| crystal | space group | case | theory | E_vac − E_F [eV] |
|---|---|---|---|---|
| TaBe | Cmcm | (041) surface | r2SCAN meta-GGA | 4.56 |
| Zr₂Se | P6₃/mmc | (0001) surface | r2SCAN+rVV10 | 4.91 |
| Sc₃TiN₄ | R3̄m | (011̄8) surface | r2SCAN meta-GGA | 2.56 |
| ThNi₅Si₃ | Cmcm | (010) surface, spin polarization neglected | r2SCAN meta-GGA | 3.87 |
| MgPtCd | P6₃/mmc | (112̄4) surface | r2SCAN meta-GGA | 4.12 |
| half-Heusler MnCoSb | F-43m | (110) surface | r2SCAN meta-GGA | 4.31 |
| WPt | P4/mmm | (101) surface | r2SCAN meta-GGA | 5.20 |
| Nb₅V₂ | I4/mmm | (110) surface | r2SCAN meta-GGA | 4.46 |
| W₃Fe₂Si₃ | P6₃/mcm | (101̄0) surface | r2SCAN meta-GGA | 4.86 |
| Ru2VIn | P4/mmm | (001) surface | r2SCAN meta-GGA | 4.16 |
| Hf₄TlN₂ | Cmcm | (130) surface | r2SCAN meta-GGA | 3.85 |
| Sc2Zn2Al | Cmmm | (111) surface | r2SCAN meta-GGA | 3.71 |
| ZrIn | P4/mmm | (101) surface | r2SCAN meta-GGA | 4.16 |
| NiIr₄ | I4/m | (121) surface | r2SCAN meta-GGA | 5.39 |
| YCo₃B₂ | P6/mmm | (101̄2) surface, spin polarization neglected | RPBE | 3.63 |
| LuRhGe | Pnma | (101) surface | r2SCAN+rVV10 | 3.35 |
| Mg₃GaN | Pm3̄m | (310) surface | r2SCAN meta-GGA | 3.57 |
| Bi₃TeS₆ | P2₁/m | (101̄) surface | DFT-LDA | 5.22 |
| D019 Sc₃In | - | (101̄3) surface | r2SCAN meta-GGA | 3.52 |
| La2AlGe2 | Immm | (010) surface | r2SCAN+rVV10 | 3.78 |
| Zr₂TiN | P6₃/mmc | (101̄3) surface | r2SCAN meta-GGA | 3.71 |
| Lu₃Pt₄ | R3̄ | (101̄0) surface | r2SCAN meta-GGA | 3.55 |
| Nb₂MoSi | P4₂/nbc | (110) surface | r2SCAN meta-GGA | 3.57 |
| Tl₂BiTe₃ | Immm | (105) surface | RPBE | 4.73 |
| LiSb₂Te₄ | R3̄m | (0001) surface | r2SCAN+D4 | 5.08 |
| Y2Zn2Te | R-3m | (01-15) surface | r2SCAN meta-GGA | 3.65 |
| ScRh₄In₃ | I4/mmm | (116) surface | r2SCAN meta-GGA | 4.29 |
| SrPdAs | P6₃/mmc | (112̄4) surface | r2SCAN meta-GGA | 3.65 |
| Mg₈Sn | I4/mmm | (100) surface | r2SCAN meta-GGA | 3.76 |
| Ca₂Al₃Ge | R3̄m | (112̄3) surface | r2SCAN meta-GGA | 3.37 |
| GdCuSb₂ | P4/nmm | (102) surface | r2SCAN meta-GGA | 4.09 |
| Ir₂Si | Pnma | (210) surface | DFT-LDA | 5.32 |